Calculations on the gas-phase dissociative ionization e⁻ + tBuNHNH2 → CH3C(CH2)(CH3)NHNH2⁺ (rearranged) + H + 2 e⁻ (parent molecule: tert-butylhydrazine) with r2SCAN-D4//ωB97X-D3(BJ) yield a thermodynamic threshold energy at 0 K of 8.85 eV.
Calculations on the reaction Sb(NH₂)₂(g) + e⁻ → Sb(NH₂)⁺(g) + NH₂⁻(g) + e⁻ with PBE0-D3(BJ)//ωB97X-D3(BJ) (remark: not checked against measurements) yield a thermodynamic threshold energy at 0 K of 9.38 eV.
With B2GP-PLYP-D3(BJ)//ωB97X-D3(BJ), we obtain for the gas-phase dissociative electron attachment e⁻ + SiH3(hmds) → SiH2(hmds)⁻ + H (hmds: bis(trimethylsilyl)amido) (remark: not checked against measurements) a thermodynamic threshold energy at 0 K of 2.45 eV.
With CCSD(T)//ωB97X-D3(BJ), we obtain for the gas-phase dissociative electron attachment e⁻ + AlH3(py) → AlH3⁻ + pyridine (py: pyridine) (remark: not checked against measurements) a thermodynamic threshold energy at 0 K of 0.91 eV.
Calculations on the gas-phase dissociative ionization e⁻ + TeO3 → TeO2⁺ + O + 2 e⁻ with B2GP-PLYP-D3(BJ)//ωB97X-D3(BJ) (remark: not checked against measurements) yield a thermodynamic threshold energy at 0 K of 12.61 eV.
With ωB97M-V//ωB97X-D3(BJ), we obtain for the gas-phase dissociative ionization e⁻ + WCp → W + Cp⁺ + 2 e⁻ (remark: not checked against measurements; a ground state's spin is unsure; a structure keeps a stray imaginary mode) a thermodynamic threshold energy at 0 K of 11.70 eV.
With ωB97M-V//ωB97X-D3(BJ), we obtain for dissociative ionization of gaseous FeCl₂(CO) into FeCl(CO) + Cl⁺ + 2 e⁻ by electron impact (remark: not checked against measurements) a thermodynamic threshold energy at 0 K of 16.72 eV.
With ωB97M-V//ωB97X-D3(BJ), we obtain for dissociative ionization of gaseous Ir(O)H₂ into Ir(O)H + H⁺ + 2 e⁻ by electron impact (remark: not checked against measurements) a thermodynamic threshold energy at 0 K of 16.41 eV.
Calculations on the gas-phase ion-pair formation e⁻ + MoF5(NHtBu) → MoF4(NHtBu)⁺ + F⁻ + e⁻ with ωB97M-V//ωB97X-D3(BJ) (remark: not checked against measurements) yield a thermodynamic threshold energy at 0 K of 8.57 eV.
Calculations on the gas-phase electron–AsO₂I collision process yielding the AsOI⁺ fragment ion, a neutral O atom and 2 free electrons with CCSD(T)//ωB97X-D3(BJ) (remark: not checked against measurements) yield a thermodynamic threshold energy at 0 K of 12.57 eV.
Calculations on the gas-phase dissociative electron attachment e⁻ + Ta(vinyl)Cl4 → TaCl4 + C2H3⁻ with PBE0-D3(BJ)//ωB97X-D3(BJ) (remark: not checked against measurements) yield a thermodynamic threshold energy at 0 K of 2.17 eV.
Calculations on the gas-phase dissociative ionization e⁻ + GeCl2(NMe2) → GeCl2⁺ + NMe2 + 2 e⁻ with B2GP-PLYP-D3(BJ)//ωB97X-D3(BJ) (remark: not checked against measurements) yield a thermodynamic threshold energy at 0 K of 11.40 eV.
With ωB97M-V//ωB97X-D3(BJ), we obtain for the gas-phase ion-pair formation e⁻ + GaMe(Me-amd) → GaMe⁺ + Me-amd⁻ + e⁻ (Me-amd: N,N'-dimethylacetamidinato) (remark: not checked against measurements) a thermodynamic threshold energy at 0 K of 8.32 eV.
Calculations on H⁻ formation from gaseous MoHCl₂ by electron-induced ion-pair dissociation, leaving MoCl₂⁺ with ωB97M-V//ωB97X-D3(BJ) (remark: not checked against measurements) yield a thermodynamic threshold energy at 0 K of 10.40 eV.
Calculations on F⁻ production by DEA to gas-phase RuFCl with RuCl as the neutral fragment with ωB97M-V//ωB97X-D3(BJ) (remark: not checked against measurements) yield a thermodynamic threshold energy at 0 K of 1.39 eV.
Calculations on the capture of a free electron by vapor-phase Mo(O₂CH)₂ with dissociation to Mo(O₂CH)⁻ + O₂CH with ωB97M-V//ωB97X-D3(BJ) (remark: not checked against measurements; a ground state's spin is unsure) yield a thermodynamic threshold energy at 0 K of 4.52 eV.